Computed values

Crystal, Space group, Case, Theory, Remark, Result
non-crystalline In₂O₃, -, "reaction In-O + H2S → In-SH + H-O of one molecule with one In-O bond, at one 2.14 Å bond picked as typical, with the attacked In bonded to 6 O, and the leaving O to 3 In at angles of 100° and 118° to the bond, in the product", r2SCAN+rVV10, a learned potential made the glass; other bonds change too; the molecule falls apart with no barrier; the attacked bond doesn't fully break, In–O distance for the scissile bond (attacked to departing atom) 2.31 Å; In–S distance (attacked atom to the molecule's S) 2.45 Å; S(molecule)–H(transferred) distance 3.02 Å; d(O_leaving–H_transferred) 0.97 Å
the reaction Ru(Me-amd)2(CO)2* + O* → Ru(CH3NC(CH3)NCH2)(Me-amd)(CO)2* + OH* on Ru(0001), -, "Me-amd: N,N'-dimethylacetamidinate", harmonic transition-state theory on RPBE//rev-vdW-DF2, "the barrier may be far too high, as the path may not begin at the reactant's lowest pose", "log10 of the site-normalized forward rate constant in s⁻¹ at unit coverages, 200 °C -0.6; log10 of the site-normalized forward rate constant in s⁻¹ at unit coverages, 300 °C 1.8; log10 of the site-normalized forward rate constant in s⁻¹ at unit coverages, 400 °C 3.5; log10(k_rev/s⁻¹) at 300 °C, per site at unit coverages 3.6"
a Si dangling bond (backed by three O) near the interface of SiO2 on Si0.5Ge0.5(001) strained to Si, -, "3.6 Å into the amorphous SiO2 from interface 2, total charge 0, reaction: Si-H + H2O → Si-OH + H2", r2SCAN + harmonic transition-state theory, one path at one site in one model; an end point may not be fully relaxed; only H's modes are counted; no tunnelling; not checked against measurements, "forward-rate isotope ratio, H over D, at T = 125 °C 4.2; forward-rate isotope ratio, H over D, at T = 400 °C 2.6"
the transition state of the gas-phase ligand exchange Ru(acac)2(CO)2 + BH3 → RuH(acac)(CO)2 + BH2OC(CH3)(CHC(CH3)(O)), -, "singlet path, step 2 of 2; acac: acetylacetonate", ωB97X-D3(BJ), -, unsigned imaginary frequency ν_i 56 cm^-1; net Hirshfeld charge on the first reactant moiety 0.07 e
amorphous In-Ga-O with In:Ga = 3:1, -, "In atom (bonded to 6 O; 3.17 Å from the defect) at interstitial H (charge +1; as a hydroxyl; nearest metals Ga at 2.4 Å, In at 2.6 Å, In at 2.7 Å, In at 2.9 Å and In at 3.1 Å)", HSE06 on r2SCAN geometries, "such values missed their lab check, which had only other elements; a learned potential made the glass", ¹¹⁵In quadrupolar coupling constant C_Q 155 MHz
SiHCl₃* → SiCl₃* + H* on Ni/Si-terminated NiSi(111) with 1.7 preadsorbed CH₂CHCH₂ per nm², -, 1.16 nm² cell, harmonic transition-state theory on rev-vdW-DF2, "this method missed its lab check on clean surfaces' barriers; may be too fast, as any rise to the separated fragments isn't counted", log10 k_fwd (s⁻¹) at 200 °C 10.3; log10 k_fwd (s⁻¹) at 300 °C 10.6; log10 k_fwd (s⁻¹) at 400 °C 10.8
uncovered (10-10) surface of hexagonal wurtzite-type ZnO, -, "ordered monolayer of the carboxylic acid C12H24O3 (R-COOH → RCOO* + H*, R = 11-hydroxyundecyl, H* on a surface anion), 2.98 molecules per nm², 1 per cell", rev-vdW-DF2, this kind of calculation missed its lab check; such changes were mostly too negative, "vacuum level shift ΔE_vac on coating, excluding band bending -0.70 eV"
amorphous In-Ga-O with In:Ga = 1:2, -, "O atom (of a hydroxyl; neighbours Ga at 1.98 Å (which has 5 O), In at 2.16 Å (6 O), In at 2.51 Å (7 O); H at 1.002 Å; 1.0 Å from the defect) at interstitial H (charge +1; as a hydroxyl; nearest metals Ga at 2.3 Å, Ga at 2.4 Å, In at 2.5 Å, Ga at 3.0 Å and In at 3.0 Å), 1 eV broadening, energy scale calibrated to ZnO's measured peak", r2SCAN with half a core hole, such values missed their lab check; a learned potential made the glass, photon energy at which the O K-edge absorption cross section first reaches 0.25 Mb 533.43 eV; spectral centroid E_c of the oxygen K-edge absorption in the range 528 to 548 eV 540.35 eV; oxygen K-shell absorption peak energy E_p (only peak) 541.1 eV
aqueous oxidation of the Ge-Ge bond of GeH3-GeH3 (a cluster model of germanium) by H2O2 with HCl, -, "3 further explicit waters, etchant at 1 mol/L, its parts already together, one-step oxidation", ωB97M-V/SMD//B3LYP-D4, "this method missed its lab check; probably too high, as this functional overestimates saddles with a long O-O bond", "ΔG‡ (separated-reactant reference), 2 Ge-O bonds form while Ge-Ge and O-O break and H transfers, 25 °C 152.8 kJ/mol"
w-aluminium nitride, -, "B-N pair (B_{Al}–Nᵢ), charge +1, spin 1, about Cs symmetry, nucleus: N with 1 B at 1.61 Å and 3 Al at 1.90 to 1.96 Å, 2.45 Å from the atom with the most spin, mean of 2 alike", PBEsol on HSE06 geometries, the ground state is unsure, a_iso(¹⁴N) 4.74 MHz; ¹⁴N dipolar HFCC A_dip (A∥ = A_iso + 2A_dip) 1.39 MHz; ¹⁴N nuclear quadrupole coupling constant 1.29 MHz; Voronoi spin population of the atom 0.050 electrons
zinc-blende GaAs, F-43m, "O on As's site next to Te on As's site, charge +1, spin 1/2, about C1 symmetry, nucleus: Te with 4 Ga at 2.67 to 2.74 Å, part of the defect, 4.58 Å from the atom with the most spin", r2SCAN on HSE06 geometries, this charge is never the stable one; the isotropic part lacks core polarization; in a test radical the isotropic part was over 25% off the all-electron value, Fermi contact hyperfine coupling of ¹²⁵Te -1.04 MHz; anisotropic ¹²⁵Te hyperfine constant b (A∥ = a + 2b) -8.93 MHz
amorphous Ga-Zn-O with Ga:Zn = 5:1, -, "O atom (bonded to 3 Ga; 3.43 Å from the defect) at an O vacancy with one H 2.9 Å away (charge -1; as H on metal; the missing O was bonded to 3 Ga; the metals nearest to the vacant site are Ga at 1.6 Å, Ga at 1.6 Å, Ga at 2.1 Å, Ga at 3.4 Å and Ga at 3.4 Å)", r2SCAN, such values missed their lab check; a learned potential made the glass; metals trap two of the electrons, ¹⁷O quadrupole coupling constant (C_Q) 5.93 MHz; asymmetry parameter η of the electric field gradient tensor 0.46
amorphous indium gallium zinc oxide with an atomic ratio of In:Ga:Zn = 1:1:4, -, "O atom (bonded to 1 Ga and 2 Zn; 3.66 Å from the defect) at interstitial H (charge -1; as a hydroxyl; nearest metals Zn at 2.5 Å, Zn at 2.5 Å, In at 2.7 Å, Zn at 2.7 Å and Zn at 2.8 Å)", r2SCAN, "not checked against measurements; a learned potential made the glass; metals trap two of the electrons, and in HSE06 such forms are almost never as stable as charge +1; includes a lasting rearrangement of the glass; without the cell's charged background, about 0.2 eV higher per unit of positive charge; with the core hole its sign may differ", "O 1s binding energy shift in the initial-state approximation, relative to the O mean in the pristine film -0.59 eV; O 1s BE shift (initial state only, same atom, defective minus pristine) -0.21 eV"
Ta solute at the Σ9 (114)[1-10] STGB in fcc Cu, -, 0.92 solute atoms per nm², RPBE, the same calculation in r2SCAN missed its lab check; a lower structure may exist, "segregation energy at the most stable site, relative to the most stable site in bulk Cu (negative = bound) -0.45 eV"
ordered In₀.₂₅Al₀.₇₅As, #215, "Be-on-Al substitution (BeAl), an ordered alloy", r2SCAN, -, "d_min(Be–As), q = -1 2.32 Å; beryllium displacement from the lattice site in the -1 charge state 0.00 Å"
Al3Sc, Pm-3m, "L12 structure, in compression along [110], other stresses relaxed", r2SCAN, past the first instability in r2SCAN, strain perpendicular to both the compression axis and [001] at 30% axial shortening 3.3 %
a shorted capacitor of tetragonal (P42/nmc) ZrO2 (100) between N-ended TiN(111) electrodes, -, "8 cation planes thick, clamped to the polar phase's lattice, pseudocubic indices, fourfold axis in the plane along the polar phase's long axis, rock-salt TiN strained to fit the film, abrupt single-domain model", PBEsol with a finer k-mesh on r2SCAN+rVV10 geometries, the same calculation in HSE06 missed its lab check; an electrode reconstructed, "(φ_n,top + φ_n,bottom)/2 1.56 eV; mean Schottky barrier for holes at the two interfaces 2.47 eV"
polar Pca2₁ Hf₀.₅Zr₀.₅O₂ containing Ba on 6.25% of cation sites together with compensating O-site vacancies on 3.12% of O sites, -, "(001) film at -2% biaxial strain, one quasi-random Hf15Zr15Ba2O62 cell, uniform polarization reversal with oxygen crossing the cation planes, through Pbcm", r2SCAN+rVV10, -, transition-state cell volume normalized per cation site 33.21 Å3; calculated bandgap energy (at the transition state) 4.1 eV
pristine TiN(100), -, "Ni atom (in C5H5Ni; bonded to 5 C, and to N of the surface) of reacted NiCp2 (split into C5H5Ni (on N) and C5H5 (on Ti)), coverage 0.86 per nm²", PBEsol ΔSCF on r2SCAN+rVV10 geometries, "its lab check passed, but had no case like this; its calibration, in a metal, may not carry over; other products may be lower; less sure for a transition metal in a compound", "E_B(Ni 2p3/2) (E_F = 0, calibrated to one experimental line) 852.74 eV"
CH₃CH₂I(a) → CH₂CH₂I(a) + H(a) on the Rh(111) surface with a preadsorbed fluorine density of 9.9 atoms/nm², -, 1.01 nm² cell, r2SCAN+rVV10//rev-vdW-DF2, not checked against measurements; the slab's lower magnetic state isn't used, energy of reaction with all species adsorbed separately 0.63 eV
amorphous indium gallium zinc oxide with an atomic ratio of In:Ga:Zn = 2:1:3, -, "O atom (bonded to 2 In and 1 Zn at 1.97 to 2.13 Å), defect-free, quenched sample 6", r2SCAN with semicore states, such values missed their lab check; a learned potential made the glass, ¹⁷O quadrupole coupling constant (C_Q) 5.70 MHz
amorphous indium gallium zinc oxide with an atomic ratio of In:Ga:Zn = 3:2:1, -, "In atom (bonded to 6 O at 2.03 to 2.54 Å), defect-free, quenched sample 7", LAK on r2SCAN geometries, "such values missed their lab check, which had only other elements; a learned potential made the glass; the sign means little, as η is near 1", ¹¹⁵In quadrupolar coupling constant C_Q 177 MHz
amorphous Ga-Zn oxide (Ga:Zn = 2:1), -, "O atom (bonded to 2 Ga and 1 Zn at 1.84 to 1.91 Å), defect-free, quenched sample 8", r2SCAN with semicore states, such values missed their lab check; a learned potential made the glass, ¹⁷O quadrupole coupling constant (C_Q) 5.02 MHz
hydroxylated α-Al₂O₃(0001) (15.3 bridging OH/nm²), -, "band of the antisymmetric C-H stretch of CH2 bonded to two C (mixed with the symmetric C-H stretch of CH3 bonded to C; one mode per cell) at the reacting site after the step O-H* + Ru(EtCp)2 → O-Ru(EtCp)* + EtCpH, 1.4 nm² cell", r2SCAN+rVV10, the product may have lower forms, average interatomic distance in the bonds that stretch 1.099 Å; axial component of the bond's Cartesian interatomic force constant 28.0 eV/Å²; band composition (share of the assigned motion) 59 %
O₂* on Si-terminated tetragonal WSi₂(112) with O* preadsorbed at 12.9 nm⁻², -, 1.24 nm² cell, rev-vdW-DF2, "the surface itself rearranges; the layer rearranges into a higher form than its reference, and a lower one may exist; it may split as it lands; may include a further rebuilding of the surface", net atoms-in-molecules (AIM) charge of the adsorbate -1.64 e; adsorption-induced work function change 0.20 eV; wavenumber of the stiffest harmonic adsorbate mode 823 cm^-1
"silanol-terminated SiO₂ (α-cristobalite, (101) face) with 4.9 single ≡Si–OH sites per nm²", -, "C atom (in CHCoO2; bonded to H, 2 O and Co) of the adsorbed product of the step O-Co(C5H5)* + HCOOH → O-Co(O2CH)* + CpH (earlier: CoCp2 binds at O-H and loses Cp as CpH), coverage 0.61 per nm²", r2SCAN ΔSCF on r2SCAN+rVV10 geometries, "not checked against measurements; the product may have lower forms; less sure, as electrons probably drifted into a level that the hole pulls down", "E_B(C 1s) − E_B(C 1s of gaseous HCOOH, site bonded to H and 2 O) -1.34 eV; final-state (screening) contribution to the C 1s binding-energy shift relative to C bonded to H and 2 O in gaseous HCOOH -1.65 eV"
hydroxylated hexagonal La₂O₃(0001) (10.0 OH/nm²), -, "surface O atom (bonded to H and La, and to Hf of the adsorbate; donating an H bond to O; 0.2 Å above the adsorbate-free surface's top heavy atom) beside the adsorbed product of the step O-Hf(C5H5)(NMe2)2* + H2O → O-Hf(C5H5)(NMe2)(OH)* + HNMe2 (earlier: HfCp(NMe2)3 binds at O-H and loses NMe2 as HNMe2), coverage 0.83 per nm²", r2SCAN ΔSCF on r2SCAN+rVV10 geometries, "its lab check passed, but had no case like this; one of several forms of this termination; the surface is metastable, as it has a lower form; the substrate's O line converged slowly; the product may have lower forms; a little less sure, as it converged slowly", O 1s binding energy shift relative to the substrate peak 2.40 eV; final-state relaxation term in BE(O 1s) − BE(substrate O 1s) 1.16 eV
clean Si₀.₅Ge₀.₅(001)-(2×1) strained to Si (−2.0%), -, "reaction S (adatom) + Si (top layer) → S (top layer) + Si (adatom) (an adatom's exchange into the top layer), 2.36 nm² cell", HSE06-D3(BJ)//r2SCAN+rVV10, not checked against measurements; its electronic state is in doubt; one random arrangement of the alloy, "activation energy (largest minimum-to-saddle rise) 1.73 eV; activation energy of the reverse step, largest rise from a minimum to a saddle 1.19 eV"
the reaction RuH2(PF3)4* → RuH(PF3)4* + H* on Al-terminated RuAl(100) precovered with 13.6 H per nm², -, 1.61 nm² cell, r2SCAN+rVV10//rev-vdW-DF2, "the same calculation in rev-vdW-DF2 missed its lab check on clean surfaces' barriers; any barrier to entering the layer is left out; only an estimate, as no saddle converged", transition-state energy referenced to the vapour-phase reactant -1.22 eV
polar Pca2₁ HfO₂ containing La on 6.25% of cation sites together with compensating O-site vacancies on 1.56% of O sites, -, "(001) film at -3% biaxial strain, one quasi-random Hf30La2O63 cell, uniform polarization reversal through the tetragonal structure", HSE06 on r2SCAN+rVV10 geometries, the tetragonal structure is distorted, calculated bandgap energy (at the transition state) 5.7 eV
"(Li, Nb) co-doped layered hexagonal GaN with 16.7% Li and 16.7% Nb on the cation sites, layers held flat", -, "stress-free, one quasi-random Ga32Li8Nb8N48 cell", r2SCAN+rVV10, -, average Bader charge per Ga atom 1.69 e; average Bader charge per Li atom 0.88 e; average Bader charge per Nb atom 2.37 e; average Bader charge per N atom -1.67 e
"Ge(100)-(2×1), with one H on each dimer atom, after replacing 4.7 H per nm² by Cl", -, "removal of one surface atom as GeCl4(g), 1.28 nm² cell", r2SCAN+rVV10, not checked against measurements; an upper bound, "E_removal (easiest site found, any ligands from the surface) 4.81 eV"